1. Hf4SnS6Se4 (P3m1), at 0.5 GPa: HSE06+D3 calculated smallest direct gap 2.106 eV, hole mass (harmonic mean over directions) 0.332 m_e
2. Sn3GeO8 (Immm), -2.4% biaxial strain in the (001) plane: r²SCAN calculated smallest direct gap 2.260 eV
3. C6H11NSe5 (P1), at 6 GPa: HSE06+D3 calculated smallest direct gap 2.044 eV
4. LiH2I (P21/m), +1.5% biaxial strain in the (001) plane, other dimensions held: revPBE0 calculated smallest direct gap 6.733 eV
5. MgCdAgInS4 (Cm), [001]–[010] shear strain: +3.6%: HSE calculated smallest direct gap 1.552 eV, median energy of the optical transitions 7.010 eV
6. Cd5OTe4 (I-4m2), ε_[001] = -3.6%, uniaxial: evGW0@PBEsol calculated smallest direct gap 1.080 eV
7. CaGe4O9 (C2), (010) plane strained biaxially by +1%, remaining dimensions unchanged: evGW0@r²SCAN calculated smallest direct gap 5.888 eV
8. Rb3CoH6 (Fm-3m): GGA-PBEsol calculated smallest direct gap 1.900 eV